First-principles data

Calculations on the recoil ejection of Ni from the surface of bare NiSi(010), in the setting Pnma, whose b is the shortest axis (surface-normal outward recoil, Er = 7.637 eV, Ni with 3 Ni-Ni / 4 Ni-Si bonds to the surface, 0.03 Å below the topmost atom, lateral cell 1.13 nm², 0 K, one trajectory) with r2SCAN molecular dynamics yield a maximum force opposing ejection of the Ni atom of 2.79 eV/Å, an outward normal displacement of Ni at peak force of 1.22 Å, an off-normal flight angle at the point of Ni escape of 30 deg, an E_kin,∥(Ni) on clearing the surface of 0.04 eV, an instantaneous kinetic energy of the substrate atoms as the Ni breaks clear of 0.97 eV and a greatest atomic displacement in the substrate at the instant the recoiling Ni escapes of 2.90 Å.